formula  space group  functional  mean electron mass [m_e]
MnSc2HfS6  R3, No. 146  DFT-r2SCAN  2.00
Cs2LiFeH6  P-3m1, No. 164  DFT-r2SCAN  5.40
K4CoP2S8  P-1, No. 2  r2SCAN+rVV10  8.70
La3CoWO6S3  P63/m, No. 176  DFT-r2SCAN  3.00